Ag5Au in No. 47 by AM05 (remark: doubtful: it includes the strain energy of another functional's geometry) → formation energy 0.0 eV/atom
VAl in Cmmm by rSCAN (remark: doubtful: it includes the strain energy of another functional's geometry) → formation energy -0.3 eV/atom
BaCaAs2 in No. 187 by OFR2 → formation energy -1.2 eV/atom
Zr2GeC in No. 160 by r2SCAN+SOC → formation energy -0.9 eV/atom